hexagonal Cs2HfO3 (P6_3/mcm, hexagonal) / HSE / calculated electronic band gap 4.3 eV